Simulation summary

Task: estimate the r2SCAN (VASP) result for Mn on Ga's site at the antiphase boundary on (110) in GaP (F-43m) (after sliding sideways from the ideal structure, charge -1).
Answer: magnetic moment of Mn at the site nearest the fault plane 4.07 μB and local magnetic moment on Mn in the bulk-like region away from the fault 4.14 μB

Task: estimate the r2SCAN result for the F interstitial (Fᵢ) in Mo₃Al (Pm-3n) (lowest-energy site, F coordinated by 1 Al and 3 Mo).
Answer: d_min(F-Al) 1.75 Å, d_min(F-Mo) 2.07 Å and shortest distance from F to any Al site of the undistorted host lattice 1.41 Å

Q: What does a collision-limit estimate on r2SCAN-D4//PBE0-D3(BJ) give for the gas-phase reaction Al(OH)3 → Al(OH)2 + OH (remark: not checked against measurements)?
A: The log10 of the upper limit to the high-pressure-limit rate constant (s⁻¹) at 200 °C is -38.6, the log10 of the upper limit to the high-pressure-limit rate constant (s⁻¹) at 300 °C is -28.7 and the log10 of the upper limit to the high-pressure-limit rate constant (s⁻¹) at 400 °C is -21.8.

Task: estimate the RPA@PBEsol//r2SCAN+rVV10 result for SiMe3Cl adsorbed on α-cristobalite SiO2(101) with 4.9 Si-CH3 per nm² (non-dissociative adsorption, θ = 0.61 nm⁻²) (remark: not checked against measurements).
Answer: adsorption energy, negative when adsorption is favourable -0.23 eV

Q: What does one-shot HSE06 on r2SCAN+rVV10 orbitals and geometries give for a slab model of the tetragonal ZrO₂ (100) surface (P42/nmc, free-standing, 8 cation layers) (orientation given for a 3.6 × 3.6 × 5.2 Å bulk cell, 1 × 2 nitrogen atoms replacing 1 × 3 oxygen atoms per 37 Å² cell on each face) (remark: this method missed its lab check; it may have no barrier to the lower form; only metastable; the k-mesh can miss a band edge)?
A: The average bulk-referenced IP of the two surfaces is 7.14 eV.

Q: What does PBEsol on r2SCAN geometries give for the (111) CTB in gallium(III) antimonide (F-43m) (rotational twin, free-electron concentration 2×10²⁰ cm⁻³) (remark: not checked against measurements)?
A: The fault energy per unit area is 22.5 mJ/m².

Task: estimate the r2SCAN+rVV10 result for a stack of MoS2, MoS2 and WS2 (bottom to top) in AbA CaC AcA stacking (sites lettered from the bottom, anions in capitals, strained to a common lattice) (remark: not checked against measurements).
Answer: a 3.172 Å, MoS₂ layer strain (biaxial) 0.02 %, WS₂ layer strain (biaxial) -0.04 %, interlayer E_bind (per interface) 22.12 meV/Å^2, electrostatic potential difference (vacuum above minus vacuum below) 86.9 mV and OOP 2D polarization (positive when pointing up) 0.769 pC/m

Task: estimate the HISS result for a substitutional Na impurity at the Ga site (Na_Ga) in gallium mononitride (spin state with total moment 1 μB for defect charge -1 and 0 μB for defect charge -2) (remark: such barriers missed their lab check, and real ones can be far lower).
Answer: classical barrier to electron trapping by the defect in charge state -1, from configuration-coordinate curves 0.89 eV, activation barrier for capture of an electron at charge -1, Marcus model 1.00 eV and Marcus barrier for hole capture in charge state -2 0.31 eV

Task: estimate the rev-vdW-DF2 result for CHCCHCHC adsorbed on Cu(111) (remark: this method missed its lab check).
Answer: E_form using CH₄ gas and H₂ gas as references 8.01 eV

Task: estimate the r2SCAN+rVV10 result for the initially bare β-Si₃N₄(10-10) surface at an adsorbed Cl coverage of 13.6 nm⁻² (cell area 1.32 nm²) (remark: a rebuilt layer, which a real surface needn't reach).
Answer: broken backbonds per supercell 18

Q: What does rev-vdW-DF2 give for the surface reaction CH₃N(CH₂)CH₃_ads → CH₃N(CH₂)CH₂_ads + H_ads on single-crystal Mo(110)?
A: The d_TS(C-H), breaking bond is 1.45 Å, the ν_imag of the transition state (magnitude, slab frozen) is 1079 cm-1, the q_ads(TS), net Bader charge is -0.72 e and the zero-point energy correction to the forward activation energy is -0.16 eV.

Task: estimate the r2SCAN result for a Zn atom (bonded to 4 O; 2.27 Å from the defect) at an O vacancy holding one H (charge +1; as H on metal; the missing O was bonded to 2 In and 2 Zn; nearest metals In at 2.0 Å, Zn at 2.2 Å, In at 2.2 Å, Zn at 2.3 Å and Ga at 3.4 Å) in amorphous InGaZnO4 of low density (5.24 g/cm³) (remark: not checked against measurements; a learned potential made the glass; without the cell's charged background, about 0.2 eV higher per unit of positive charge; with the core hole its sign may differ).
Answer: ΔE_B(Zn 1s, initial state) with respect to the pristine-film Zn average 0.89 eV and initial-state chemical shift of the Zn 1s XPS binding energy from the same atom's defect-free value 0.74 eV

Q: What does PBE0-D3(BJ)//ωB97X-D3(BJ) give for gaseous AlHPh (name: hydrido(phenyl)aluminium) (remark: not checked against measurements)?
A: The vertical ionisation energy (VIE) is 7.34 eV, the adiabatic ionization energy (AIE) is 6.52 eV, the electron affinity at the fixed neutral geometry is 0.69 eV, the adiabatic electron affinity E_ea is 1.10 eV and the anion vertical detachment energy is 1.41 eV.

Q: What does scalar-relativistic CCSD(T) give for an isolated Be⁰–Cs⁰ atom pair (classical trajectories on the repulsive branch of the lowest potential curve found, at the stated c.m. energy) (remark: not checked against measurements)?
A: The transport cross-section σ_tr at E = 100 eV is 2.95 Å², the transport cross-section σ_tr at E = 300 eV is 1.50 Å², the transport cross-section σ_tr at E = 1000 eV is 0.647 Å² and the transport cross-section σ_tr at E = 3000 eV is 0.262 Å².

Task: estimate the r2SCAN+rVV10//rev-vdW-DF2 result for the fragmentation of surface-bound Mo(HCl)NCl₃ into surface-bound MoNCl₃ and HCl on the (001) face of beta-Mo₂N terminated by molybdenum and nitrogen (remark: this method puts whole depositions too far uphill).
Answer: reaction energy with each species adsorbed separately -0.44 eV

Task: estimate the rev-vdW-DF2 result for Ta(NH₂)(HI)I₂ on N-terminated ε-TaN(10-11) (remark: some starts fell apart, so it may be short-lived).
Answer: smallest bond length between Ta of the adsorbate and N of the surface 2.15 Å, shortest bond between an Ta atom of the adsorbate and an Ta atom of the surface 2.82 Å, smallest bond length between I of the adsorbate and Ta of the surface 2.87 Å, smallest bond length between N of the adsorbate and Ta of the surface 2.20 Å, maximum Ta-I bond length within the adsorbate 2.96 Å and internal I-H bond length of the adsorbate 1.67 Å

Task: estimate the HISS result for the N_O defect in a-In-Ga-O (In/Ga = 3/1) (O site originally coordinated by four In atoms at 2.13, 2.21, 2.31 and 2.64 Å) (remark: a learned potential made the glass; not checked against measurements, and a related check on crystals missed; one site in one model).
Answer: (+1/-1) transition level below the conduction band 0.93 eV and (+1/-1) transition level above the valence band 2.30 eV

Task: estimate the ωB97X-D3(BJ) result for gaseous CF2ClI⁻ (doublet, anion of: chlorodifluoroiodomethane).
Answer: zero-point vibrational energy (ZPVE) 0.270 eV, lowest harmonic frequency 69 cm-1 and largest harmonic wavenumber 1088 cm-1

Q: What does ωB97M-V//ωB97X-D3(BJ) give for the gas-phase dissociation NbMe⁻ → Nb + CH3⁻ (remark: not checked against measurements; a ground state's spin is unsure)?
A: The dissociation energy D_0 is 3.14 eV.

Task: estimate the PW6B95-D3(BJ)//ωB97X-D3(BJ) result for the gas-phase formation of InHF₂ and BH₂F from InF₃ and BH₃ via ligand exchange (remark: not checked against measurements).
Answer: molar reaction enthalpy Δ_rH at T = 298 K -139.0 kJ mol⁻¹

Task: estimate the r2SCAN+rVV10 result for MoO2Br2 adsorbed on clean ruthenium (0001) surface (supercell area of 1.01 nm²) (remark: the adsorbed molecule has a nearly broken bond).
Answer: nearest-neighbour distance from the molecule's Mo to surface Ru 2.47 Å, nearest-neighbour distance from the molecule's O to surface Ru 2.06 Å, nearest-neighbour distance from the molecule's Br to surface Ru 2.62 Å, largest relative Mo–Br bond length change (elongation) in the adsorbed molecule 21 % and Bader charge of the adsorbate -1.06 e

Task: estimate the r2SCAN on HSE06 geometries result for Ni on Si's site in 4H-SiC (P63mc) (4H polytype, charge 0, spin 1, on the hexagonal site of Si, about Cs symmetry, nucleus: Si with 4 C at 1.88 to 1.89 Å, 3.1 Å from the atom with the most spin, mean of 2 alike) (remark: the isotropic part lacks core polarization).
Answer: Si-29 contact hyperfine constant -5.88 MHz and ²⁹Si anisotropic hyperfine parameter b (with A∥ = a + 2b) -0.79 MHz

Task: estimate the HSE06 result for Ca₅Pt₃ (I4/mcm) (r2SCAN-optimized geometry).
Answer: ballistic conductance per unit area across the (001) plane 0.262 ×10¹⁵ S/m², ballistic conductance per unit area across the (100) plane 0.228 ×10¹⁵ S/m², ballistic conductance per unit area across the (110) plane 0.224 ×10¹⁵ S/m², ballistic conductance per unit area across the (101) plane 0.248 ×10¹⁵ S/m² and ballistic conductance per unit area across the (111) plane 0.240 ×10¹⁵ S/m²

Task: estimate the a collision-limit estimate on ωB97M(2)//PBE0-D3(BJ) result for the gas-phase reaction AlMe2(NHtBu) → AlMe2 + NHtBu (remark: not checked against measurements).
Answer: log10 of the upper limit to the high-pressure-limit rate constant (s⁻¹) at 200 °C -28.0, log10 of the upper limit to the high-pressure-limit rate constant (s⁻¹) at 300 °C -19.6 and log10 of the upper limit to the high-pressure-limit rate constant (s⁻¹) at 400 °C -13.8

Q: What does r2SCAN give for P-4m2 Si₃Ge containing P_Ge substitutional defects at 3.8×10²⁰ cm⁻³ (3.12% of all Ge sites) (ordered alloy, neutral dopants in a periodic supercell, undoped r2SCAN lattice parameters, without SOC) (remark: the same calculation in HSE06 missed its lab check)?
A: The calculated change in E_g on adding as many electrons to the undoped host in jellium is 0.000 eV.

Q: What does PBEsol (partly with r2SCAN force constants) + T-matrix and Boltzmann transport give for Pt on Al's site in α-Al2O3 (R-3c) (charge +1, no free-carrier scattering, 1e20 defects/cm³, averaged over directions) (remark: the same calculation in r2SCAN missed its lab check on dopants that give free carriers; the defect's scattering is probably a little low)?
A: The lattice thermal conductivity reduction at 300 K is 34 % and the increase in thermal resistivity at 300 K is 14 m K/kW.

Task: estimate the r2SCAN-D4//ωB97X-D3(BJ) result for the gas-phase dissociative electron attachment e⁻ + WOF4(NHMe2) → WOF3(NHMe2) + F⁻ (remark: not checked against measurements).
Answer: thermochemical reaction threshold ΔE(0 K) 1.98 eV

Q: What does HSE06-D3(BJ)//r2SCAN+rVV10 give for the ligand transfer F* + SiCl2(CH3)2 → Cl* + SiFCl(CH3)2, which hands Cl to a top In atom (originally bonded to 3 O and 3 F) on fluorinated bixbyite In2O3(111), with 3.4 F per nm² (1.78 nm² cell) (remark: r2SCAN+rVV10 missed its lab check on barriers)?
A: The intrinsic activation energy (relative to the adsorbed reactant) is 0.79 eV, the energy of the transition state relative to the isolated reactants is 0.24 eV, the E_TS − E_products(ads) is 1.69 eV and the max_(i<j) (E_j − E_i) along the reaction path, including desorption is 0.79 eV.

Task: estimate the ωB97X-D3(BJ) result for gaseous PtCl(CO)⁻ (singlet, anion of: carbonylchloroplatinum).
Answer: Pt-Cl internuclear distance 2.316 Å, Pt-C internuclear distance 1.784 Å and angle subtended at Pt by C and Cl 180 deg

Q: What does ωB97M-V//r2SCAN+rVV10 give for the etch step (*Ge)(*Si)(*SiH)SiH + HCl(g) → (*Ge)(*SiH)SiHCl + *SiH (HCl breaking the Si-Si back bond; Ge in place of one of the site's Si neighbours) on Si(100)-(2×1), with one H on each dimer atom (1.18 nm² cell) (remark: not checked against measurements; other bonds change too)?
A: The ΔE from the separated reactants to the product is -0.31 eV.

Q: What does PBEsol give for Ti3B4 (Immm) (remark: not checked against measurements)?
A: The ballistic conductance per unit area across the (111) plane is 0.625 ×10¹⁵ S/m² and the average Sharvin conductance per unit area over all plane orientations is 0.548 ×10¹⁵ S/m².

Q: What does PBEsol on r2SCAN geometries give for Mo interstitial in a-SiOCN with 11% H (E_F − E_VBM = E_g/2) (remark: not checked against measurements; the glass is a bond-switching model; no lower charge was tried)?
A: The lowest-energy charge state is 0.00 e.